Computed values

Calculations on polar orthorhombic (Pca21) Hf0.5Zr0.5O2 with Sb on 6.25% of the cation sites and compensating vacancies on 1.56% of the O sites (stress-free, one quasi-random Hf15Zr15Sb2O63 cell, uniform polarization reversal with oxygen crossing the cation planes, through Pbcm) with r²SCAN+rVV10 (remark: this method missed its lab check; real films switch at far lower fields) yield an E_c,int from the path's maximum slope, forward direction of 14.8 MV/cm and a backward intrinsic coercive field (maximum-slope estimate from the switching path) of 15.2 MV/cm.